DFT results

Q: What does GGA-PBEsol give for InGa2AlP4 (space group I-4) (remark: doubtful)?
A: The average electron effective mass is 0.34 m_0.

Q: What does r²SCAN give for RhCsSe$_{2}$ (space group R$\bar{3}$m, no. 166)?
A: The average electron effective mass is 0.33 m_0.